Computed values

1. YSc2S3 (space group P-3m1): DFT (r2SCAN) theoretical density 4.05 g cm⁻³, energy relative to the most stable decomposition products 23 meV per atom, cohesive energy 5.65 eV atom⁻¹, density of states at the Fermi level 0.49 per eV per atom
2. scandium nickel carbide (Sc4Ni2C5) (space group Pmm2, No. 25): linear response in r2SCAN electron-phonon coupling strength 0.26
3. rubidium copper tantalum telluride (RbCu2TaTe4) (space group Ama2, No. 40), temperature: 300, mass of: Rb, mass: 10.0: Boltzmann equation in r2SCAN, with Rb's mass set to 10 share of κ_lat due to interband phonon tunnelling at 300 K (r2SCAN, Boltzmann equation, mass substitution on one element) 13.92 %, Γ_4ph/Γ_total of heat-carrying phonons at 300 K (r2SCAN, BTE, mass of one element changed) 28.5 %, phonon MFP at 50% κL accumulation at 300 K from the r2SCAN BTE with the atomic mass of one element modified 10.8 nm, κph,a (300 K, r2SCAN BTE, modified mass for one atomic species) 0.50 W/(m K), κL along b at 300 K (r2SCAN, phonon BTE, modified mass for one element) 0.20 W/(m K), c-axis lattice thermal conductivity at 300 K from the Boltzmann transport equation in r2SCAN with the atomic mass of one element altered 0.86 W/(m K)
4. Ba2NdSbO6 (space group R-3, No. 148): hybrid DFT (HSE06) theoretical density 6.73 g cm⁻³, energy relative to the most stable decomposition products -67 meV per atom
5. Fe5Al4 (space group I4/mmm): DFT (r2SCAN) atomic volume 12.9 A^3/atom
6. sodium aluminum titanium oxide (NaAlTi3O8) (space group Cm, No. 8): hybrid DFT (HSE06) computed direct gap Eg^dir 4.52 eV, theoretical density 3.85 g cm⁻³, energy relative to the most stable decomposition products 10 meV per atom
7. kesterite Cu2ZnSnSe4 (space group I-4): DFT (r2SCAN) phonon MFP at 50% of cumulative κL at 300 K from the Boltzmann transport equation with r2SCAN 226.4 nm, four-phonon contribution to the total scattering rate of heat-carrying phonons at 300 K (BTE, r2SCAN) 17.0 %
8. Ca3PN (space group Pm-3m, No. 221): DFT (r2SCAN) rigidity modulus 58 GPa, tensile modulus 136 GPa